First-principles data

## m-zirconium oxide, zirconium-site lead, charge +1, spin 1/2, about C1 symmetry, nucleus: Zr with 7 O at 2.06 to 2.28 Å, 2.13 Å from the atom with the most spin
PBEsol on HSE06 geometries results
remark: the isotropic part lacks core polarization
⁹¹Zr anisotropic hyperfine coupling constant b (A∥ = a + 2b): 0.27 MHz

## HfZrO4 (space group Pc), Sc on Hf's site next to Sr on Hf's site, polar orthorhombic phase, Hf and Zr in alternate (001) planes, charge 0, spin 1/2, about C1 symmetry, nucleus: Zr with 7 O at 2.02 to 2.32 Å, 2.12 Å from the atom with the most spin
PBEsol on HSE06 geometries results
remark: a lower, rearranged state exists; the isotropic part lacks core polarization
⁹¹Zr anisotropic hyperfine coupling constant b (A∥ = a + 2b): 0.76 MHz